{"compound": "Mg2CdBiCl3", "space_group": "No. 123", "method": "GGA-PBE", "ΔHf [eV atom⁻¹]": -0.93}
{"compound": "PtNi2GeSi2", "space_group": "No. 6", "method": "AM05", "DOS within ~0.4 eV of EF [states/eV per atom]": 0.285}